## Pb₆Te₃SeBr₄ [P1, No. 1]
DFT (LDA) results
remark: doubtful
hole effective mass (harmonic mean over directions): 0.455 m_0

## ordered Sr₀.₈Ca₀.₂Te [I4/mmm, No. 139]
N12 results
hole effective mass (harmonic mean over directions): 0.341 m_0

## ordered Mg₀.₂₅Zn₀.₂₅Hg₀.₅S₀.₂₅Te₀.₇₅ [Pm, No. 6]
DFT-HSE06 results
hole effective mass (harmonic mean over directions): 0.245 m_0
formation energy referenced to the Pm phases of MgZn₃STe₃ and MgHg₃STe₃: 0.013 meV atom⁻¹

## Ca₃PBr₃ [Pm-3m, No. 221]
mBEEF results
hole effective mass (harmonic mean over directions): 0.546 m_0

## Cu₃VSTe₃ [R3m, No. 160]
DFT-HSE06 results
hole effective mass (harmonic mean over directions): 0.383 m_0
Voigt–Reuss–Hill shear modulus: 19.46 GPa
VRH-averaged elastic modulus E: 48.37 GPa
elastic stiffness coefficient c11: 60.03 GPa
elastic stiffness coefficient c12: 19.42 GPa
elastic stiffness coefficient c13: 18.05 GPa

## AuGaBrI₃ [P1, No. 1]
TASK results
remark: doubtful
hole effective mass (harmonic mean over directions): 1.062 m_0

## Bi2OS2 [C2/m], sheet, 2 layers
r2SCAN+D3(BJ) results
hole effective mass (harmonic mean over directions): 1.087 m_0

## Pb2SiGeO6 [Fm-3m]
DFT-r2SCAN results
hole effective mass (harmonic mean over directions): 0.519 m_0
Voigt–Reuss–Hill shear modulus: 125.1 GPa
VRH-averaged elastic modulus E: 312.9 GPa
formation energy referenced to the Pm-3m phases of PbSiO₃ and PbGeO₃: -7.562 meV atom⁻¹
Poisson's ratio (Voigt–Reuss–Hill average): 0.251
longitudinal sound velocity vl (polycrystalline): 6.319 km s⁻¹

## ordered GeS₀.₂Se₀.₆Te₀.₂ [R3m, No. 160]
DFT-r2SCAN results
hole effective mass (harmonic mean over directions): 0.393 m_0

## InGaBP₃ [Cm, No. 8]
DFT-PBEsol results
hole effective mass (harmonic mean over directions): 0.226 m_0
Voigt–Reuss–Hill shear modulus: 57.36 GPa
VRH-averaged elastic modulus E: 143.1 GPa
Poisson's ratio (Voigt–Reuss–Hill average): 0.247
calculated Vickers hardness (empirical relation): 8.661 GPa

## BiSb₅Se₉ [P31m, No. 157]
N12 results
remark: doubtful: the gap is so narrow that the bands may be inverted
hole effective mass (harmonic mean over directions): 0.675 m_0

## ordered BaSn₀.₂₅Ge₀.₇₅O₃ [P1, No. 1]
DFT-PBEsol results
hole effective mass (harmonic mean over directions): 2.789 m_0
formation energy referenced to the P212121 phases of BaGeO₃ and BaSnO₃: 13.34 meV atom⁻¹